Simulation summary

Within HSEsol, PdSiTi (#62) is found to have a Voigt–Reuss–Hill shear modulus of 103.5 GPa, an E_VRH of 263.8 GPa, a polycrystalline Poisson's ratio ν (Hill average) of 0.274, a longitudinal sound speed in the polycrystalline material of 6.854 km/s, a speed of sound (shear waves, polycrystal) of 3.823 km/s and a θ_D from elastic constants of 522.7 K.